| Crystal | Case | Theory | Height of the departing fragment above its starting position at 109.37 fs [Å] | Height of the departing fragment above its starting position at 133.37 fs [Å] | Height of the departing fragment above its starting position at 232.68 fs [Å] |
|---|---|---|---|---|---|
| monoclinic HfO2 (-111) surface, originally unterminated, in which S replaces O at 6.9 per square nanometre | recoil ejection of Hf from the surface, kick along the outward normal to the Hf atom, which has 5 Hf-S bonds to the surface and lies 1.21 Å below the highest atom, 1.31 nm² cell at 0 K, one trajectory after a recoil of 16.09 eV, the departing fragment being the kicked atoms with any ligands that hung on them, less any that have broken away | r2SCAN molecular dynamics | 3.54 | 4.00 | 4.51 |